crystal; case; method; remark; lowest removal energy found among the sites, with any ligands supplied by the surface [eV]
rearranged configuration of a-Si3N4 with surface NH2 and NH after HF adsorption at 6.9 molecules/nm²; removal of one surface atom as SiF4(g), 1.16 nm² surface cell; r2SCAN+rVV10; "not checked against measurements; a rebuilt layer, which a real surface needn't reach; an upper bound; one patch of a glass that a learned potential made; the starting surface has a lower form"; 5.27
F-covered Rh(100) at a coverage of 13.9 F atoms/nm², starting from the clean surface; removal of one surface atom as Rh(g), 1.15 nm² surface cell; rev-vdW-DF2//r2SCAN+rVV10; "not checked against measurements; an upper bound"; 6.49
F/Si(111), coverage 10.4 F nm⁻², adsorbed on the clean 2×2 adatom/rest-atom reconstruction; removal of one surface atom as SiF2(g), 1.53 nm² surface cell; RPBE//r2SCAN+rVV10; "not checked against measurements; a rebuilt layer, which a real surface needn't reach; an upper bound"; 1.45
initially bare anatase TiO2(001), after adsorbing 3.1 HBr per nm²; removal of one surface atom as H2O(g), 1.28 nm² cell; r2SCAN+rVV10; "not checked against measurements; a rebuilt layer, which a real surface needn't reach; an upper bound; the starting surface has a lower form"; 1.17
initially bare 4H-SiC(11-20) after adsorption of 18.6 F per nm²; removal of one surface atom as SiF4(g), 1.07 nm² surface cell; RPBE//r2SCAN+rVV10; "not checked against measurements; a rebuilt layer, which a real surface needn't reach; an upper bound"; 0.07
rearranged form of bare C54-TiSi2(001), after adsorbing 5.1 I per nm²; removal of one surface atom as TiI(g), 1.57 nm² surface cell; RPBE//r2SCAN+rVV10; "not checked against measurements; a rebuilt layer, which a real surface needn't reach; an upper bound"; 5.33
Br-covered Ir(100) at a coverage of 3.4 Br atoms/nm², starting from the clean surface; removal of one surface atom as IrBr3(g), 1.18 nm² surface cell; rev-vdW-DF2//r2SCAN+rVV10; "not checked against measurements; an upper bound"; 8.04
H-terminated Ge(111) (one H per top Ge atom) with 4.8 H per nm² additionally adsorbed; removal of one surface atom as GeH3(g), 1.25 nm² surface cell; rev-vdW-DF2//r2SCAN+rVV10; "not checked against measurements; a rebuilt layer, which a real surface needn't reach; an upper bound"; 2.59
HCl-adsorbed rutile GeO2(110) (surface density 5.6 HCl nm⁻², no preadsorbed species); removal of one surface atom as GeCl4(g), 1.07 nm² surface cell; RPBE//r2SCAN+rVV10; "not checked against measurements; an upper bound; sensitive to the slab's thickness"; -1.00
rearranged form of hydroxylated tetragonal SrTiO3(001), SrO-ended, with OH that bridge two Sr and lattice OH, after adsorbing 3.3 HF per nm²; removal of one surface atom as SrF2(g), 1.21 nm² cell; HSE06//r2SCAN+rVV10; "not checked against measurements; an upper bound"; 3.77
S-covered Cu(100) at a coverage of 1.0 S atoms/nm², starting from the clean surface; removal of one surface atom as Cu(g), 1.01 nm² surface cell; r2SCAN+rVV10; "not checked against measurements; an upper bound"; 4.97
initially bare monoclinic HfO2(-111), after adsorbing 10.7 HCl per nm²; removal of one surface atom as HfCl4(g), 1.31 nm² cell; RPBE//r2SCAN+rVV10; "not checked against measurements; a rebuilt layer, which a real surface needn't reach; an upper bound"; -0.05
Br-substituted, initially bare wurtzite ZnO(10-10) (3.0 O nm⁻² removed, 2 Br added per O removed); removal of one surface atom as ZnBr2(g), 1.34 nm² surface cell; HSE06//r2SCAN+rVV10; "not checked against measurements; a rebuilt layer, which a real surface needn't reach; an upper bound"; 1.82
initially bare CoSi2(111), ending in a Si-Co-Si trilayer, after adsorbing 12.8 O per nm²; removal of one surface atom as SiO(g), 1.10 nm² cell; RPBE//r2SCAN+rVV10; "not checked against measurements; a rebuilt layer, which a real surface needn't reach; an upper bound"; 4.25
GaN(0001) carrying 0.75 F per outermost Ga atom, with 1.9 N/nm² each replaced by 3 F; removal of one surface atom as GaF3(g), 1.05 nm² surface cell; rev-vdW-DF2//r2SCAN+rVV10; "not checked against measurements; an upper bound; the polar slab has an unscreened field"; 4.09
initially bare diamond(100), with symmetric dimers (2×1), after adsorbing 1.0 HCl per nm²; removal of one surface atom as CCl(g), 1.01 nm² surface cell; rev-vdW-DF2//r2SCAN+rVV10; "not checked against measurements; an upper bound; its electronic state is in doubt; r2SCAN+rVV10's magnetism here may be an artefact"; 8.79
hexagonal La2O3(0001) with 11.6 HF nm⁻² adsorbed on the initially clean surface; removal of one surface atom as LaF3(g), 1.20 nm² surface cell; r2SCAN+rVV10; "not checked against measurements; a rebuilt layer, which a real surface needn't reach; an upper bound"; 4.34